Computed values

crystal; system; functional; remark; result
a free-standing (-111) film of 5 cation layers cut from monoclinic (P21/c) Hf0.5Zr0.5O2; Hf and Zr in alternate planes, with 4 HF taken up on each face per 44 Å² cell; r²SCAN+rVV10; "not checked against measurements; sensitive to the arrangement of H"; "change from the bulk in the spacing between cation layers 1 and 2 (counted from the face with the higher vacuum level) 1.0 %; change from the bulk in the spacing between cation layers 2 and 3 (counted from the face with the higher vacuum level) 0.6 %; change from the bulk in the spacing between cation layers 3 and 4 (counted from the face with the higher vacuum level) 0.6 %; change from the bulk in the spacing between cation layers 4 and 5 (counted from the face with the higher vacuum level) 0.9 %"
freestanding ZrO2 membrane with (110) faces and 8 cation layers, derived from the cubic Fm-3m polymorph; with 3 H2O taken up on each face per 36 Å² cell; r²SCAN+rVV10; "not checked against measurements; the film left that phase as it relaxed, and what it became depends on the search; some molecules are loosely bound and turn easily; sensitive to the arrangement of H"; "change from the bulk in the spacing between cation layers 1 and 2 (counted from the face with the higher vacuum level) -7.7 %; change from the bulk in the spacing between cation layers 2 and 3 (counted from the face with the higher vacuum level) 13.2 %; change from the bulk in the spacing between cation layers 3 and 4 (counted from the face with the higher vacuum level) -8.0 %; change from the bulk in the spacing between cation layers 4 and 5 (counted from the face with the higher vacuum level) 13.2 %; change from the bulk in the spacing between cation layers 5 and 6 (counted from the face with the higher vacuum level) -7.8 %; change from the bulk in the spacing between cation layers 6 and 7 (counted from the face with the higher vacuum level) 12.5 %"
Pca2_1 HfO2 (010) slab in vacuum (6 cation layers); polar axis c, with 2 × (O replaced by NH) on each face per 26 Å² cell; r²SCAN+rVV10; not checked against measurements; "change from the bulk in the spacing between cation layers 1 and 2 (counted from the surface, mean of both faces) -6.8 %; change from the bulk in the spacing between cation layers 2 and 3 (counted from the surface, mean of both faces) -0.2 %; change from the bulk in the spacing between cation layers 3 and 4 (counted from the surface, mean of both faces) -0.6 %"
a free-standing (001) film of 2 cation layers cut from α-PbO2-type (Pbcn) SnO2; indexed on a 4.7 × 5.7 × 5.2 Å cell, bare; r²SCAN+rVV10; "this method missed its lab check; the film left that phase as it relaxed, and what it became depends on the search"; change from the bulk in the spacing between cation layers 1 and 2 (counted from the surface, mean of both faces) -3.7 %
a free-standing (111) film of 5 cation layers cut from cubic (fluorite, Fm-3m) CeO2; in-plane lattice relaxed, with areas as cut, bare; r²SCAN+rVV10; this method missed its lab check; "change from the bulk in the spacing between cation layers 1 and 2 (counted from the surface, mean of both faces) 1.2 %; change from the bulk in the spacing between cation layers 2 and 3 (counted from the surface, mean of both faces) 1.9 %"